TaNb3Mo4 [Pmmm] by HSE06 => enthalpy of formation -0.2 eV per atom
hexagonal V$_4$NiGaC$_2$ [P$\bar{6}$m2] by r2SCAN+rVV10 => enthalpy of formation -0.5 eV per atom
tetragonal NaBaSF [P4/nmm] by r2SCAN+D4 => enthalpy of formation -2.7 eV per atom
cubic Ba$_2$HfTaO$_6$ [Fm$\bar{3}$m] by rMS-RPBEl => enthalpy of formation -3.0 eV per atom
BaZnAl3 [I-4m2] by HSE06 => enthalpy of formation -0.3 eV per atom
PbGe3Se2Te2 [Cm] by PET-OMat-S (machine-learned potential) => enthalpy of formation -0.2 eV per atom
orthorhombic Fe$_6$Ni$_3$SiGe$_2$ [Imm2] by PET-OMat-S (machine-learned potential) => enthalpy of formation -0.2 eV per atom
cubic La$_2$Au [Fm$\bar{3}$m] by SevenNet-0 (machine-learned potential) => enthalpy of formation -0.5 eV per atom
tetragonal Mn$_2$Pt$_3$ [I4/mmm] by PET-OMat-S (machine-learned potential) (remark: not the ground state) => enthalpy of formation -0.3 eV per atom
hexagonal Zr$_6$NiInGa [P$\bar{6}$] by PET-OMat-S (machine-learned potential) => enthalpy of formation -0.3 eV per atom
orthorhombic TaTiVSi$_6$ [Fmm2] by HSE06 => enthalpy of formation -0.4 eV per atom
orthorhombic Cs$_2$K$_3$NaH$_4$Br$_2$ [Amm2] by LDA => enthalpy of formation -0.8 eV per atom
triclinic MgCdZnSe$_3$ [P1] by WC (remark: doubtful: it includes the strain energy of another functional's geometry) => enthalpy of formation -0.8 eV per atom
Ti2GeC [R3m] by RPA@r2SCAN => enthalpy of formation -0.8 eV per atom
CsKLiSb [R3m] by HSE06 => enthalpy of formation -0.5 eV per atom
rhombohedral MgSc$_2$HfO$_6$ [R$\bar{3}$] by LDA (remark: doubtful: it includes the strain energy of another functional's geometry) => enthalpy of formation -3.7 eV per atom
tetragonal Y$_2$ZrAs$_3$ [I4/mmm] by PBEsol => enthalpy of formation -1.4 eV per atom
orthorhombic In$_2$SSe$_2$ [Imm2] by PET-OMAD-S (machine-learned potential) => enthalpy of formation -0.5 eV per atom
trigonal Mg$_3$Zn$_3$Se$_4$Te$_2$ [P3m1] by PBEsol => enthalpy of formation -0.8 eV per atom
orthorhombic La$_2$AgAu [Amm2] by vdW-DF-C09 (remark: doubtful: it includes the strain energy of another functional's geometry) => enthalpy of formation -0.5 eV per atom
In2Bi3SbTe2 [P1] by PET-OMat-S (machine-learned potential) => enthalpy of formation -0.1 eV per atom
monoclinic Ag$_2$CaCl$_4$ [C2/m] by AM05 (remark: doubtful: it includes the strain energy of another functional's geometry) => enthalpy of formation -1.2 eV per atom
Sr3GaPO3 [P63/mmc] by optB86b-vdW (remark: doubtful: it includes the strain energy of another functional's geometry) => enthalpy of formation -2.0 eV per atom
monoclinic CaZrSn$_2$O$_7$ [C2] by MACE-MPA-0 (machine-learned potential) => enthalpy of formation -2.4 eV per atom
NiPt3Al8 [Pm-3m] by MS-B86bl => enthalpy of formation -0.8 eV per atom
hexagonal CaAgSb [P6$_3$mc] by PBEsol => enthalpy of formation -0.7 eV per atom
orthorhombic La$_2$InGa$_3$Al$_4$ [Amm2] by r²SCAN => enthalpy of formation -0.5 eV per atom
AgCd2InO4 [I-42m] by PBEsol => enthalpy of formation -0.9 eV per atom
tetragonal NiAuTe [P4/nmm] by r2SCAN+rVV10 => enthalpy of formation 0.0 eV per atom
orthorhombic YLaSi$_2$ [Amm2] by SCAN => enthalpy of formation -0.8 eV per atom
triclinic Na$_2$Au$_2$Ba$_2$TeSe$_3$ [P1] by PET-OMat-S (machine-learned potential) => enthalpy of formation -1.2 eV per atom
LaInCN2O2 [P3m1] by r²SCAN => enthalpy of formation -1.5 eV per atom